{"compound": "InGaZnO4 (amorphous, low density, 5.53 g/cm³)", "system": "Zn atom (bonded to 4 O; 3.28 Å from the defect) at an O vacancy (charge 0; the missing O was bonded to 3 In and 1 Ga; nearest metals In at 1.7 Å, Ga at 1.8 Å, In at 2.4 Å, In at 2.6 Å and Zn at 3.3 Å)", "method": "HSE06 on r2SCAN geometries", "remark": "such values missed their lab check; a learned potential made the glass; the sign means little, as η is near 1", "quadrupole coupling C_Q of ⁶⁷Zn [MHz]": -25.1}